First-principles data

* thermal ALD of Mo on Mo(110) from MoOCl4, then CH3CH2OH, doses: 10 Pa for 2 s then 100 Pa for 10 s, with 5 s purges: a mean-field microkinetic model on optB88-vdW//rev-vdW-DF2 (worse than guessing on published processes) (remark: this model missed its lab check; saturation is unsure, as dense layers rebuild the surface; no growth of Mo, with solid MoO2 favoured; that may be false, as this functional puts deposition too far uphill) net growth per cycle of molybdenum at a deposition temperature of 200 °C 0.00 atoms/nm², net growth per cycle of molybdenum at a deposition temperature of 300 °C 0.00 atoms/nm², net growth per cycle of molybdenum at a deposition temperature of 400 °C 0.00 atoms/nm²
* thermal ALD of MoSi2 on Si-terminated tetragonal MoSi2(112) from Mo(C6H6)2, then SiCl4, then H2, doses: 10 Pa for 2 s then 100 Pa for 10 s then 100 Pa for 10 s, with 5 s purges: a mean-field microkinetic model on r2SCAN+rVV10//rev-vdW-DF2 (worse than guessing on published processes) (remark: this model missed its lab check; the model has no sink for the precursor's carbon, so any that stays limits growth; no growth of MoSi2; that may be false, as this functional puts deposition too far uphill) net growth per cycle of molybdenum at a deposition temperature of 300 °C 0.00 atoms/nm², net growth per cycle of silicon at a deposition temperature of 300 °C 0.00 atoms/nm², net growth per cycle of molybdenum at a deposition temperature of 400 °C 0.00 atoms/nm², net growth per cycle of silicon at a deposition temperature of 400 °C 0.0066 atoms/nm²
* thermal ALD of Mo3Si on Si-terminated Mo3Si(110) using Mo(C6H6)2 and then SiH3N(CH3)2, doses: 10 Pa for 2 s then 100 Pa for 10 s, with 5 s purges: a mean-field microkinetic model on RPBE//rev-vdW-DF2 (worse than guessing on published processes) (remark: this model missed its lab check; the model has no sink for the precursor's carbon, so any that stays limits growth; no growth of Mo3Si; that may be false, as this functional puts deposition too far uphill) net growth per cycle of molybdenum at a deposition temperature of 400 °C 0.00 atoms/nm², net growth per cycle of silicon at a deposition temperature of 400 °C 0.00 atoms/nm²